crystal, case, theory, remark, "O 1s binding energy (referenced to the vacuum level of the adsorbate-free surface, calibrated to one measured line) [eV]", binding energy offset of the oxygen 1s photoemission peak from the substrate's own peak [eV], O 1s BE shift from the substrate line (initial-state part only) [eV], final-state component of the O 1s CLS (referenced to the substrate line) [eV]
α-cristobalite SiO2(101) surface with 4.9 single silanol groups per nm², "O atom (in a molecule with no bond to the surface; bonded to H and C; accepting 2 H bonds from O, donating an H bond to O) of intact adsorbed EtOH, adsorbed at an areal density of 0.61/nm²", r²SCAN ΔSCF on r²SCAN+rVV10 geometries, "its lab check passed, but had no case like this", 538.91, 0.94, 0.66, 0.28